First-principles data

- Cd2Mg2S3Se (space group Cmm2): HSE06 density 3.742 g/cm³, mean distance to the nearest neighbour 2.496 Å